Simulation summary

Task: estimate the HSE06 result for the (110) surface of BaLa₂Zn₃ in P4/mmm (8.0 Å thick film).
Answer: DOS within ~0.2 eV of EF 0.750 states/eV per atom

Q: What does HISS give for a thin (110)-oriented layer of BeSnSb₂ (about 11 Å thick, orientation given in the ordered crystal's axes, with phosphorus in place of the outermost antimony)?
A: The calculated lowest direct bandgap is 0.804 eV.

Q: What does HSE12s give for the (010) surface of Sr₃Mg₂Au₃Sn in Amm2 (20.2 Å thick film)?
A: The DOS within ~0.2 eV of EF is 0.536 states/eV per atom.

Task: estimate the PBEsol result for SnGe in Cm.
Answer: DOS within ~0.4 eV of EF 0.108 states/eV per atom

Q: What does HISS give for a v_Ga (q = 0) center in ordered Sc₃In₀.₅Ga₀.₅ in P4/mmm (32 atoms per supercell)?
A: The DOS within ~0.4 eV of EF is 1.033 states/eV per atom.

Task: estimate the r2SCAN result for Hf₃ZrNi₄Ga₂BiSb in C2.
Answer: average volume per atom 18.0 A^3/atom

Q: What does PBEsol give for the (010) surface of Al₂B₃As₃Sb₂ in Imm2 (5.6 Å thick film) (remark: doubtful: the cells may differ in a second way, such as a distortion that only some of them made, so their differences needn't come from the stated change)?
A: The DOS within ~0.2 eV of EF is 0.296 states/eV per atom.

Task: estimate the HSE06 result for RhPt2Zn4 in I4/mmm.
Answer: DOS within ~0.4 eV of EF 0.216 states/eV per atom

Q: What does LDA give for a Cd_Cu center in Ba₂CuZn in P6₃/mmc (substituted fraction x = 1/8)?
A: The DOS within ~0.4 eV of EF is 0.669 states/eV per atom.

Task: estimate the r2SCAN result for an atomically thin sheet of HfPbS₂Te₂.
Answer: WF 5.95 eV

Q: What does r2SCAN give for a v_K (q = 0) center (site 1 of 2) in Fischer's salt (K₃CoN₆O₁₂) (44 atoms per supercell)?
A: The average outward displacement of the defect's nearest neighbors is 0.006 Å and the maximum atomic displacement in the host lattice is 0.033 Å.

Task: estimate the r2SCAN result for MgFeIr2 in Fm-3m.
Answer: elastic stiffness coefficient c12 158.9 GPa, elastic stiffness coefficient c44 134.8 GPa, largest local magnetic moment (spin contribution) 3.421 μB, M_orb for the most magnetic atomic species 0.107 μB, isotropic Poisson ratio (VRH) 0.281 and aggregate compressional wave velocity VP 5.053 km s⁻¹